Calculated properties

When wurtzite GaN (space group P63mc) is calculated with r2SCAN, the top of the phonon bands (156-site supercell, without LO-TO splitting) is 742 cm-1.

When cubic scandium oxide is calculated with r2SCAN, the top of the phonon bands (160-site supercell, without LO-TO splitting) is 703 cm-1.

When zincblende gallium arsenide is calculated with r2SCAN, the top of the phonon bands (216-site supercell, without LO-TO splitting) is 285 cm-1.